DFT results

According to r2SCAN molecular dynamics, one impact of a neutral 15 eV Ar atom on initially bare Si(100), with buckled dimers (p(2×2)), after adding 10.2 Cl per nm² (incident along the normal, on a line that passes 1.55 Å from Cl 0.7 Å below the top and 1.81 Å from Cl 1.9 Å below the top, slab at 0 K, depths below the host's highest atom, negative above it) (remark: one trajectory, not a mean) has a r(projectile–nearest atom) at t = 1.3 fs of 3.68 Å, a r(projectile–nearest atom) at t = 8.9 fs of 3.10 Å, a r(projectile–nearest atom) at t = 16.6 fs of 2.57 Å, a r(projectile–nearest atom) at t = 24.6 fs of 2.16 Å, a r(projectile–nearest atom) at t = 29.9 fs of 2.07 Å and a r(projectile–nearest atom) at t = 33.6 fs of 2.12 Å.